{"formula": "K2Ba2GaBO6", "sg": "Cm", "xc": "DFT (PBEsol)", "energy of formation [eV per atom]": -2.2}